tetragonal RuCo5Al6 in P4/mmm, neutral Al-on-Co antisite defect (site 2 of 3), cell size N_atoms = 24 by PBE => DOS near EF (about ±0.4 eV) 0.464 states/eV per atom, spin polarisation of the electronic states near the Fermi level 6.83 %, net spin magnetic moment per cell 0.862 μ_B, largest single-site spin moment (m_max) 0.177 μ_B
orthorhombic PtPdSi2 in Pmn21, Zn atom occupying a Si lattice site (site 1 of 2), 1 of 16 replaced by LDA => DOS near EF (about ±0.4 eV) 0.235 states/eV per atom
monoclinic Pb3Sn2S3Se2 in Cm, neutral Sn-on-Se antisite defect (site 1 of 2), 30 atoms per supercell, pure elements as reference by PET-OMat-S (machine-learned potential) => defect formation enthalpy ΔHf 2.25 eV
Al4PAs3 in R3m, Se substituting for P, 1 in 4 by SCAN (remark: doubtful) => net spin magnetic moment per cell 0.335 μ_B, largest single-site spin moment (m_max) 0.013 μ_B